Calculated properties

At the M05-2X level, KLi2PO3S [Cm] shows a calculated minimum direct energy gap of 9.080 eV.